PBEsol ΔSCF on r2SCAN+rVV10 geometries run on amorphous SiO2 with 4.1 OH per nm², C atom (in C8H25MoN4; bonded to 3 H and N; one of 8 alike) of reacted Mo(NMe2)4 (turned into C8H25MoN4 (with H from the slab, on O)), coverage 0.69 per nm² (remark: its lab check passed, but had no case like this; one small patch, and a learned potential made the glass; the surface is metastable, as it has a lower form; other products may be lower) finished: BE(C 1s) relative to E_vac of the surface prior to adsorption (single-line experimental calibration) = 290.28 eV
r2SCAN ΔSCF on r2SCAN+rVV10 geometries run on hydroxylated (-111) face of monoclinic-phase HfO2 bearing 2.3 terminal and 2.3 bridging OH groups per square nanometer, C atom (bonded to 4 C) of intact adsorbed tBuCOOH, surface coverage 0.76 nm⁻² (remark: its lab check passed, but had no case like this; at best metastable, as a reacted form is lower) finished: BE(C 1s) relative to E_vac of the surface prior to adsorption (single-line experimental calibration) = 290.72 eV
r2SCAN ΔSCF on r2SCAN+rVV10 geometries run on (2×1)-reconstructed Si(100) surface with each dimer atom capped by one H, C atom (in C7H10Ru; bonded to 2 H and 2 C) of the adsorbed product of the step Si-H* + Ru(EtCp)(dmpd) → Si-Ru(EtCp)* + Hdmpd (dmpd = 2,4-dimethylpentadienyl), surface coverage 0.85 nm⁻² (remark: its lab check passed, but had no case like this; the product may have lower forms) finished: BE(C 1s) relative to E_vac of the surface prior to adsorption (single-line experimental calibration) = 290.21 eV
r2SCAN ΔSCF on r2SCAN+rVV10 geometries run on p(2×1)-O/Mo(110) (0.5 ML, threefold hollow), C atom (in CH3S; bonded to 3 H and S) of reacted MeSH (split into CH3S (on Mo) and H (on Mo)), surface coverage 0.89 nm⁻² (remark: its lab check passed, but had no case like this; other products may be lower) finished: binding energy of the C 1s photoemission line (zero at the Fermi level, calibrated using one measured line) = 284.55 eV
RPBE ΔSCF on r2SCAN+rVV10 geometries run on bare Ru(0001), C atom (in C10H10ClHf; bonded to H, 2 C and Hf, and to Ru of the surface; one of 2 alike) of reacted HfCp2Cl2 (split into C10H10ClHf (on Ru) and Cl (on Ru)), coverage 0.99 per nm² (remark: its lab check passed, but had no case like this; other products may be lower) finished: binding energy of the C 1s photoemission line (zero at the Fermi level, calibrated using one measured line) = 284.58 eV
PBEsol ΔSCF on r2SCAN+rVV10 geometries run on amorphous Al2O3 with 7.2 OH per nm², C atom (bonded to 3 H and C) of intact adsorbed EtCOOH, coverage 0.90 per nm² (remark: one small patch, and a learned potential made the glass; the surface is metastable, as it has a lower form) finished: BE(C 1s) relative to E_vac of the surface prior to adsorption (single-line experimental calibration) = 290.49 eV
r2SCAN ΔSCF on r2SCAN+rVV10 geometries run on hydroxylated (-111) face of monoclinic-phase ZrO2 bearing 4.5 bridging OH groups per square nanometer, C atom (in C9H17N2O3Zr; bonded to 3 H and N; one of 4 alike) of the adsorbed product of the step O-Zr(C5H5)(NMe2)2* + O3 → O-Zr(NMe2)2(C5H5O3)* (earlier: ZrCp(NMe2)3 binds at O-H and loses NMe2 as HNMe2), surface coverage 0.75 nm⁻² (remark: its lab check passed, but had no case like this; the product may have lower forms) finished: BE(C 1s) relative to E_vac of the surface prior to adsorption (single-line experimental calibration) = 289.96 eV
RPBE ΔSCF on r2SCAN+rVV10 geometries run on O-covered Ir(111) (0.25 ML, fcc sites, 2×2), C atom (in C10H10Co2O4; bonded to O and 2 Co, and to Ir of the surface) of reacted dicobalt hexacarbonyl tert-butylacetylene (split into C10H10Co2O4 (on Ir), CO (on Ir and O) and CO2 (with O from the slab, with no bond to the surface)), surface coverage 0.98 nm⁻² (remark: its lab check passed, but had no case like this; other products may be lower) finished: binding energy of the C 1s photoemission line (zero at the Fermi level, calibrated using one measured line) = 285.36 eV
r2SCAN ΔSCF on r2SCAN+rVV10 geometries run on amorphous InGaZnO4 with 6.9 OH per nm², C atom (bonded to 3 H and Ga; one of 3 alike) of intact adsorbed GaMe3, coverage 0.86 per nm² (remark: its lab check passed, but had no case like this; one small patch, and a learned potential made the glass; the surface is metastable, as it has a lower form; at best metastable, as a reacted form is lower) finished: BE(C 1s) relative to E_vac of the surface prior to adsorption (single-line experimental calibration) = 288.22 eV
PBEsol ΔSCF on r2SCAN+rVV10 geometries run on clean Cu(111), C atom (bonded to 2 H and 2 C) of intact adsorbed EtCOOH, surface coverage 1.14 nm⁻² (remark: its lab check passed, but had no case like this; the hole is probably overscreened in this small cell; a charge-transfer final state, so the main line may lie higher) finished: binding energy of the C 1s photoemission line (zero at the Fermi level, calibrated using one measured line) = 286.13 eV
RPBE ΔSCF on r2SCAN+rVV10 geometries run on gaseous butylphosphonic acid (BuPO3H2), C atom (bonded to 2 H and 2 C; C-C 1.52 Å), in the isolated-molecule limit finished: binding energy Eb of the carbon 1s level with respect to the vacuum level on a scale anchored to one measured peak = 290.66 eV, carbon 1s core-electron binding energy shift (ΔCEBE) from C bonded to 4 H in gaseous CH4 = -0.18 eV